* Ba2Au3Zn6 in P-62m: DFT (r2SCAN) CIELAB lightness L* 86, CIELAB red-green coordinate a* -2, b* value 5, CIELAB chroma 5
* Al11RhMg in C2/m, monoclinic: DFT (r2SCAN) CIELAB lightness L* 91, CIELAB red-green coordinate a* 0.00, b* value 0.00, CIELAB chroma 0.00
* Ni2CeB2C in I4/mmm, tetragonal: DFT (r2SCAN) CIELAB lightness L* 79, CIELAB red-green coordinate a* -3, b* value 6, CIELAB chroma 6
* Au2HfSc in P4/mmm, tetragonal: DFT (r2SCAN) CIELAB lightness L* 69, CIELAB red-green coordinate a* 7, b* value 12, CIELAB chroma 14
* InZn8Pd4 in Pmm2, orthorhombic: DFT (r2SCAN) CIELAB lightness L* 85, CIELAB red-green coordinate a* 0.00, b* value 7, CIELAB chroma 7
* Y2RhPt3Si4 in P-4m2: DFT (r2SCAN) CIELAB lightness L* 72, CIELAB red-green coordinate a* 2, b* value 3, CIELAB chroma 3
* Cu5LaP3 in Cmcm, orthorhombic: DFT (r2SCAN) CIELAB lightness L* 76, CIELAB red-green coordinate a* -4, b* value 2, CIELAB chroma 5
* Ru6CaAs4 in P-6m2, hexagonal: DFT (r2SCAN) CIELAB lightness L* 75, CIELAB red-green coordinate a* 4, b* value 0.00, CIELAB chroma 4
* La4TeSeS2 in P2/m: r2SCAN+rVV10 CIELAB lightness L* 54, CIELAB red-green coordinate a* 25, b* value 13, CIELAB chroma 28
* Y4GaC2S in P-6m2: DFT (r2SCAN) CIELAB lightness L* 69, CIELAB red-green coordinate a* -1, b* value 18, CIELAB chroma 18
* SrNi4P3 in P4/mmm: DFT (r2SCAN) CIELAB lightness L* 78, CIELAB red-green coordinate a* 2, b* value 20, CIELAB chroma 21
* YPt4In6 in I-42m: DFT (r2SCAN) CIELAB lightness L* 79, CIELAB red-green coordinate a* -5, b* value -3, CIELAB chroma 6
* ZrPtAl in Pnma: DFT (r2SCAN) CIELAB lightness L* 75, CIELAB red-green coordinate a* 1, b* value 5, CIELAB chroma 5
* BiIrMg in F-43m, cubic: DFT (r2SCAN) CIELAB lightness L* 77, CIELAB red-green coordinate a* -1, b* value 6, CIELAB chroma 6
* Ca2LaMg9 in R-3m: DFT (r2SCAN) CIELAB lightness L* 84, CIELAB red-green coordinate a* 6, b* value 0.00, CIELAB chroma 6
* Ni5CuZn6 in Cmmm: DFT (r2SCAN) CIELAB lightness L* 78, CIELAB red-green coordinate a* 2, b* value 15, CIELAB chroma 15